Calculated properties

Within LAK on r2SCAN geometries, hexagonal ZnO (P63mc) in which Si substitutes for 2.08% of the Zn (dopant concentration 8.8×10²⁰ cm⁻³) (neutral dopants arranged periodically, fixed undoped r2SCAN cell, without spin-orbit interaction) (remark: the same calculation in HSE06 missed its lab check) is found to have a theoretical ΔE_g on doping (host-like band edges) of -0.057 eV. Within r2SCAN meta-GGA, the 4H polytype of SiC (P6₃mc) with arsenic substituted for 6.25% of its silicon atoms (3.0×10²¹ dopants per cm³) (neutral dopant in a periodic supercell, quasi-cubic site with 4 C neighbors, undoped r2SCAN lattice parameters, 3m site symmetry, without SOC) (remark: the same calculation in HSE06 missed its lab check; another form is close in energy, and other methods may prefer it) is found to have a theoretical ΔE_g on doping (host-like band edges) of -0.059 eV. Within r2SCAN on r2SCAN+rVV10 geometries, 2H-WS2 (P63/mmc) with 6.25% of the S atoms replaced by Cl (2.3×10²¹ cm⁻³) (non-SOC calculation, bulk layered phase, ordered array of charge-neutral dopants, undoped lattice constants from r2SCAN+rVV10) (remark: the same calculation in HSE06 missed its lab check) is found to have a theoretical ΔE_g on doping (host-like band edges) of -0.147 eV. ZnO (P63mc) with Ga on 2.08% of the Zn sites (8.8×10²⁰ cm⁻³) (periodic array of neutral dopants, at the undoped r2SCAN lattice, no spin-orbit coupling) was studied in LAK on r2SCAN geometries (remark: the same calculation in HSE06 missed its lab check), where its theoretical ΔE_g on doping (host-like band edges) equals -0.036 eV. Within LAK on r2SCAN geometries, carbon-doped silicon (Fd-3m) with a substitutional dopant concentration of 3.9×10²⁰ cm⁻³ (0.781 at.%) (neutral dopants arranged periodically, fixed undoped r2SCAN cell, without spin-orbit interaction) (remark: the same calculation in HSE06 missed its lab check) is found to have a theoretical ΔE_g on doping (host-like band edges) of -0.007 eV. Within LAK on r2SCAN geometries, Si (Fd-3m) with Sb on 0.781% of the Si sites (3.9×10²⁰ cm⁻³) (periodic array of neutral dopants, at the undoped r2SCAN lattice, no spin-orbit coupling) (remark: the same calculation in HSE06 missed its lab check) is found to have a theoretical ΔE_g on doping (host-like band edges) of -0.015 eV. P-4m2 Si3Ge with 2.5×10²⁰ C atoms/cm³ occupying 2.08% of the Ge positions (periodically doped ordered alloy, neutral impurities, r2SCAN cell parameters from before doping, excluding SOC) was studied in r2SCAN meta-GGA (remark: the same calculation in HSE06 missed its lab check), where its theoretical ΔE_g on doping (host-like band edges) equals 0.006 eV. 4H-SiC (P63mc) with As on 2.08% of the Si sites (1.0×10²¹ cm⁻³) (periodic array of neutral dopants, site beside 4 C (quasi-cubic), at the undoped r2SCAN lattice, site symmetry 3m, no spin-orbit coupling) was studied in r2SCAN meta-GGA (remark: the same calculation in HSE06 missed its lab check; another form is close in energy, and other methods may prefer it), where its theoretical ΔE_g on doping (host-like band edges) equals -0.023 eV. Within LAK on r2SCAN geometries, ZnO (P63mc) with S on 6.25% of the O sites (2.6×10²¹ cm⁻³) (periodic array of neutral dopants, at the undoped r2SCAN lattice, no spin-orbit coupling) (remark: the same calculation in HSE06 missed its lab check) is found to have a theoretical ΔE_g on doping (host-like band edges) of -0.092 eV. Within r2SCAN meta-GGA, Al-substituted 4H-SiC (P63mc, dopant concentration 7.6×10²⁰ cm⁻³, 1.56% of Si positions) (r2SCAN cell dimensions of the dopant-free crystal, periodic neutral dopants, h site 4-fold coordinated by C, local point group 3m, spin-orbit effects excluded) (remark: the same calculation in HSE06 missed its lab check; another form is close in energy, and other methods may prefer it) is found to have a theoretical ΔE_g on doping (host-like band edges) of -0.024 eV. Within r2SCAN meta-GGA, InAs (F-43m) with 6.25% of the As atoms replaced by Se (1.1×10²¹ cm⁻³) (periodic dopant array, charge state q = 0, cell fixed to the undoped r2SCAN+rVV10 lattice, no SOC) (remark: the same calculation in HSE06 missed its lab check) is found to have a theoretical ΔE_g on doping (host-like band edges) of -0.014 eV. β-Ga2O3 (C2/m) with H on 2.78% of the O sites (1.6×10²¹ cm⁻³) (periodic array of neutral dopants, site beside 3 Ga (1 of them tetrahedral), at the undoped r2SCAN lattice, site symmetry m, no spin-orbit coupling) was studied in TASK on r2SCAN geometries (remark: the same calculation in HSE06 missed its lab check; another form is close in energy, and other methods may prefer it), where its theoretical ΔE_g on doping (host-like band edges) equals 0.156 eV. InAs (F-43m) with Zn on 6.25% of the In sites (1.1×10²¹ cm⁻³) (periodic array of neutral dopants, at the undoped r2SCAN+rVV10 lattice, no spin-orbit coupling) was studied in HSE06 on r2SCAN geometries (remark: this method missed its lab check), where its theoretical ΔE_g on doping (host-like band edges) equals -0.014 eV. bulk ZnO (P63mc) in which scandium occupies 6.25% of the zinc positions (impurity density 2.6×10²¹ cm⁻³) (neutral dopants arranged periodically, fixed undoped r2SCAN cell, without spin-orbit interaction) was studied in LAK on r2SCAN geometries (remark: the same calculation in HSE06 missed its lab check), where its theoretical ΔE_g on doping (host-like band edges) equals 0.051 eV. Within r2SCAN meta-GGA, C-doped SiGe (F-43m, 3.7×10²⁰ cm⁻³, 1.56% of Ge sites substituted) (periodically doped ordered alloy, neutral impurities, r2SCAN cell parameters from before doping, excluding SOC) (remark: the same calculation in HSE06 missed its lab check; other states lie between the host-like edges) is found to have a theoretical ΔE_g on doping (host-like band edges) of -0.020 eV. 2H-MoS2 (P63/mmc) with Re on 12.5% of the Mo sites (2.3×10²¹ cm⁻³) (bulk layered crystal, periodic array of neutral dopants, at the undoped r2SCAN+rVV10 lattice, no spin-orbit coupling) was studied in r2SCAN on r2SCAN+rVV10 geometries (remark: the same calculation in HSE06 missed its lab check), where its theoretical ΔE_g on doping (host-like band edges) equals -0.022 eV. Within LAK on r2SCAN geometries, P-4m2 Si3Ge with 7.5×10²⁰ Sn atoms/cm³ occupying 2.08% of the Si positions (ordered alloy, periodic array of neutral dopants, site beside 2 Si and 2 Ge, at the undoped r2SCAN lattice, site symmetry mm2, no spin-orbit coupling) (remark: the same calculation in HSE06 missed its lab check; another form is close in energy, and other methods may prefer it) is found to have a theoretical ΔE_g on doping (host-like band edges) of -0.033 eV. Within LAK on r2SCAN geometries, bulk ZnO (P63mc) in which cadmium occupies 2.78% of the zinc positions (impurity density 1.2×10²¹ cm⁻³) (neutral dopants arranged periodically, fixed undoped r2SCAN cell, without spin-orbit interaction) (remark: the same calculation in HSE06 missed its lab check) is found to have a theoretical ΔE_g on doping (host-like band edges) of -0.049 eV. the 4H polytype of SiC (P6₃mc) with bismuth substituted for 2.78% of its silicon atoms (1.3×10²¹ dopants per cm³) (neutral dopant in a periodic supercell, quasi-cubic site with 4 C neighbors, undoped r2SCAN lattice parameters, 3m site symmetry, without SOC) was studied in HSE06 on r2SCAN geometries (remark: not checked against measurements; another form is close in energy, and other methods may prefer it; its carriers are neither clearly free nor bound), where its theoretical ΔE_g on doping (host-like band edges) equals -0.151 eV. Within LAK on r2SCAN geometries, indium-doped germanium (Fd-3m) with a substitutional dopant concentration of 8.1×10²⁰ cm⁻³ (1.85 at.%) (periodic arrangement of neutral dopant atoms, undoped bulk r2SCAN cell dimensions, without spin-orbit coupling, E_CBM evaluated at L) (remark: the same calculation in HSE06 missed its lab check) is found to have a theoretical ΔE_g on doping (host-like band edges) of -0.122 eV. Si3Ge (P-4m2) with As on 0.694% of the Si sites (2.5×10²⁰ cm⁻³) (ordered alloy, periodic array of neutral dopants, site beside 2 Si and 2 Ge, at the undoped r2SCAN lattice, site symmetry mm2, no spin-orbit coupling) was studied in LAK on r2SCAN geometries (remark: the same calculation in HSE06 missed its lab check; another form is close in energy, and other methods may prefer it), where its theoretical ΔE_g on doping (host-like band edges) equals -0.008 eV. Within HSE06 on r2SCAN geometries, Si (Fd-3m) with Ga on 1.56% of the Si sites (7.7×10²⁰ cm⁻³) (periodic array of neutral dopants, at the undoped r2SCAN lattice, no spin-orbit coupling) (remark: this method missed its lab check) is found to have a theoretical ΔE_g on doping (host-like band edges) of -0.098 eV. Zn-doped GaAs (F-43m, 8.1×10²⁰ cm⁻³, 3.7% of Ga sites substituted) (neutral dopants arranged periodically, fixed undoped r2SCAN cell, without spin-orbit interaction) was studied in TASK on r2SCAN geometries (remark: the same calculation in HSE06 missed its lab check), where its theoretical ΔE_g on doping (host-like band edges) equals -0.039 eV. Hf-doped InGaZnO4 (R3m, 6.25% of In sites, 7.7×10²⁰ cm⁻³) (crystal with Ga and Zn in separate layers, periodic array of neutral dopants, at the undoped r2SCAN lattice, site symmetry 3m, no spin-orbit coupling) was studied in r2SCAN meta-GGA (remark: the same calculation in HSE06 missed its lab check; another form is close in energy, and other methods may prefer it), where its theoretical ΔE_g on doping (host-like band edges) equals 0.021 eV.